Calculated properties

α-quartz silicon(IV) oxide, F(O)–P(Si) pair, charge -1, spin 1/2, about C1 symmetry, nucleus: Si with 4 O at 1.59 to 1.63 Å, 4.38 Å from the atom with the most spin | DD-PBE0 on HSE06 geometries (remark: this charge is never the stable one) | ∫(ρ↑ − ρ↓) dV over the atom's Voronoi cell: 0.006 electrons
amorphous In-Ga-Zn oxide (In:Ga:Zn = 1:4:1), Ga atom (neighbours O at 1.87, 1.88, 1.90, 2.01 and 2.21 Å; nearest metal Ga at 3.08 Å; 4.47 Å from the defect) at an O vacancy (charge +1; the missing O was bonded to 1 In and 2 Ga; nearest metals Ga at 1.8 Å, Ga at 2.0 Å, In at 3.1 Å, Ga at 3.2 Å and Zn at 3.3 Å) | HSE06 on r2SCAN geometries (remark: not checked against measurements; a learned potential made the glass; this method's Ga and In couplings were 30 to 70% too small in two measured radicals; the isotropic part lacks core polarization; this form is never the stable one in HSE06) | isotropic hyperfine parameter for ⁶⁹Ga: 75.0 MHz | smallest-magnitude ⁶⁹Ga A-tensor principal value: 73.0 MHz | ⁶⁹Ga hyperfine tensor eigenvalue of second-largest magnitude: 73.6 MHz | principal ⁶⁹Ga hyperfine coupling constant of largest magnitude: 78.6 MHz
the gas-phase ion-pair formation e⁻ + HfCl2(OMe) → HfCl2⁻ + OCH3⁺ (rearranged) + e⁻ | PBE0-D3(BJ)//ωB97X-D3(BJ) (remark: not checked against measurements) | thermochemical threshold E_th(0 K): 11.27 eV
breakdown of CHC already adsorbed on Si-terminated CoSi2(111) into CH* and adsorbed C | harmonic transition-state theory on optB88-vdW//rev-vdW-DF2 (remark: the same calculation in rev-vdW-DF2 missed its lab check on barriers; the surface itself rearranges) | log₁₀(k_−1/s⁻¹), reverse step, per site with θ = 1 for each reacting adsorbate, T = 300 °C: 9.7
4H-polytype SiC(000-1) otherwise covered by H, reaction NH2* → NH* + H* (decomposition of an adsorbed fragment; the group's H moves to a surface C atom that is two bonds from its site) at two neighbouring top atoms (C-NH2 and bare C), cell cross-section 0.98 nm² parallel to the surface | RPBE//r2SCAN+rVV10 (remark: r2SCAN+rVV10 missed its lab check on barriers) | reaction barrier: 1.05 eV | ΔE‡_rev: 1.43 eV
Hf-substituted anatase TiO2 (3 Hf on Ti sites per 8 formula units), one SQS supercell relaxed to zero stress, P2 symmetry, parent anatase axes, a ≤ b | PBEsol on r2SCAN+rVV10 geometries (remark: this method missed its lab check) | high-frequency dielectric constant along a: 5.75 | bb component of the electronic dielectric tensor: 5.75 | ε_∞ along c: 5.29
NH3(a) + F(a) → NH2(a) + HF(a) on NiSi2(111) (Si-terminated) | RPBE//rev-vdW-DF2 (remark: no saddle was found on the path; the top lies below the separated reactants or products) | peak energy of the proposed reaction pathway with respect to the separately adsorbed reactants: 0.98 eV
gaseous HCl, name: hydrogen chloride | PBE0-D3(BJ)//ωB97X-D3(BJ) (remark: not checked against measurements; the ion is at best metastable) | AEA to a weakly bound anionic complex of fragments: -0.53 eV | vertical electron detachment energy of the weakly bound anionic fragment complex: 2.29 eV
Ru in P63/mmc, Re on Ru's site | RPBE + defect scattering theory | Tr(Δρ_0)/(3c) (c → 0): 0.681 μΩ cm per at.%
Ta:HfO2, monoclinic P21/c, with Ta on 12.5% and compensating vacancies on 3.12% of the cation sites, zero stress, one Hf27Ta4O64 special quasirandom structure (SQS) | r2SCAN (remark: not checked against measurements) | relative energy with respect to the ferroelectric Pca2_1 phase: -67.7 meV per formula unit
Ge-Te bond breaking by HBr(aq) in GeTe modeled as a GeH2(OH)-TeGeH3 cluster, direct mechanism with no adduct intermediate, 3 additional explicit waters, preformed etchant complex at 1 mol/L | ωB97M-V/SMD//B3LYP-D4 (remark: this method missed its lab check; the vibrations don't confirm a saddle) | electronic energy of the transition state relative to the separated reactants (Ge-Br forms and Ge-Te breaks): 3.3 kJ/mol
electron ionization of gaseous TaH with loss of a neutral hydrogen atom to leave Ta⁺ + 2e⁻ | CCSD(T)//ωB97X-D3(BJ) (remark: not checked against measurements; includes a large, rough spin-orbit shift; a ground state's spin is unsure; an atom's spin-orbit lowering may be too small) | thermochemical threshold E_th(0 K): 9.99 eV
hydroxylated monoclinic ZrO2(-111), with 4.5 bridging OH per nm², tricarbonyl(trimethylenemethane)ruthenium adsorbed on a full inhibitor layer of acetylacetone (enol) (bound by Hacac + OH* → C5H7O2* + H2O; 3.0 per nm²), 1.33 nm² cell, gas at 10 Pa | transition-state theory on HSE06-D3(BJ)//r2SCAN+rVV10 (remark: not checked against measurements; with estimated vibrations) | log10 of the fractional coverage of physisorbed or chemisorbed intact molecules in equilibrium with the gas at 250 °C, not counting reactions: -9.7
Ta at the Σ17 (530)[001] symmetric tilt grain boundary in bcc Mo, substituting on the most compressed Mo site, one solute atom per 0.87 nm² | r2SCAN (remark: this method missed its lab check) | segregation energy relative to a substitutional site in bulk Mo (negative = favorable segregation): 0.37 eV
gas-phase dissociative ionization e⁻ + SnHMe2 → SnMe2⁺ + H + 2 e⁻ | ωB97M-V//ωB97X-D3(BJ) (remark: not checked against measurements) | thermochemical threshold E_th(0 K): 9.61 eV
In-Ga-O in the amorphous phase (In:Ga at. ratio 3:1), In atom (bonded to 5 O; to 6 O without the defect; 2.49 Å from the defect) at an O vacancy (charge +2; the missing O was bonded to 4 In; nearest metals In at 2.3 Å, In at 2.3 Å, In at 2.5 Å, In at 3.0 Å and In at 3.2 Å) | LAK on r2SCAN geometries (remark: such values missed their lab check, which had only other elements; a learned potential made the glass; includes a lasting rearrangement of the glass) | ¹¹⁵In NMR quadrupolar coupling parameter C_Q: 132 MHz
aqueous [Ga(C2H3O3)(H2O)4]²⁺, octahedral, singlet, ligand bound by 1 alcohol OH and 1 carboxyl O, protonated at coordinated alcohol O; ligand, in any protonation state: glycolate | ωB97M-V/SMD//B3LYP-D4 with no outer waters | HOMO eigenvalue: -10.737 eV | orbital energy of the possibly diffuse LUMO: 0.192 eV | ΔE_solv (continuum model): -1103.1 kJ/mol | dipole moment about the center of mass: 23.13 D
Hf0.5Zr0.5O2 in space group Pca2₁ (No. 29), (101) film, ε_xx = ε_yy = -3%, single SQS cell (Hf16Zr16O64) | r2SCAN+rVV10 (remark: not checked against measurements) | average low-frequency dielectric constant at constant strain: 21.7 | out-of-plane static dielectric constant at fixed strain: 23.5 | mean electronic dielectric constant: 4.92 | static dielectric constant along the long a axis at fixed strain: 19.4 | static relative permittivity ε_r along the b axis at constant strain: 21.4 | static relative permittivity ε_r along the polar c-axis at constant strain: 24.1
Ta5Ge3B in P63/mcm, r2SCAN structure | PBEsol | ρ₀λ product along a (constant mean free path approximation): 19.2 ×10⁻¹⁶ Ω m² | c-axis ρ₀λ figure of merit in the constant-mean-free-path approximation: 12.3 ×10⁻¹⁶ Ω m² | resistivity-mean free path product ρλ in the constant-λ approximation (from the orientationally averaged conductivity): 16.1 ×10⁻¹⁶ Ω m²
IrAl(001)/BaTiO3(001)/IrAl(001) capacitor (P4mm film, Ir-terminated electrodes) under short-circuit boundary conditions, 16 cation planes thick, ending in TiO2 below and BaO above, CsCl-type IrAl strained to fit the film, abrupt single-domain model, polarized toward the top interface, planes counted from the interface that the polarization points away from | r2SCAN+rVV10 (remark: not checked against measurements; the electrode is strained by up to 6.2%) | average Bader charge of the cations in cation plane 7: 2.28 e | average Bader charge of the cations in cation plane 8: 1.56 e | average Bader charge of the cations in cation plane 9: 2.28 e | average Bader charge of the cations in cation plane 10: 1.56 e | average Bader charge of the cations in cation plane 11: 2.28 e | average Bader charge of the cations in cation plane 12: 1.56 e
F on S's site in free-standing monolayer WSSe (Janus 2H) | HSE06 (remark: such values missed their lab check) | (0/1+) defect level above the top of the valence band: 1.10 eV | (0/1+) defect level below the bottom of the conduction band: 1.14 eV | (+1/0) charge transition level relative to the vacuum level: -4.72 eV
NH at the S site of a free-standing CdI2-type (1T) HfS2 monolayer | rev-vdW-DF2 | thermodynamically stable charge state with the Fermi level at mid-gap: 0.00 e
vacuum-separated Hf0.5Zr0.5O2 (110) slab containing 8 cation planes and constructed from the non-centrosymmetric orthorhombic structure (space group Pca2_1), c-axis polarization, alternating hafnium and zirconium planes, H2O uptake of 4 per 37 Å² per side | PBEsol on r2SCAN+rVV10 geometries (remark: the same calculation in r2SCAN+rVV10 missed its lab check) | surface energy per unit area (mean of both faces, relative to the crystal and free H2O at 0 K): -0.73 J/m^2 | average adsorption energy E_ads per H2O molecule, referenced to the clean slab (negative if favourable): -1.334 eV
H2O* + Cl* -> HCl* + OH* step on the Si-terminated tetragonal MoSi2(112) slab | harmonic transition-state theory on r2SCAN+rVV10//rev-vdW-DF2 (remark: the same calculation in rev-vdW-DF2 missed its lab check on barriers; a lower minimum lies just before the saddle) | log10 k_fwd (s⁻¹ per site, unit coverages) at 200 °C: 9.7 | log10 k_fwd (s⁻¹ per site, unit coverages) at 300 °C: 10.0 | log10 k_fwd (s⁻¹ per site, unit coverages) at 400 °C: 10.3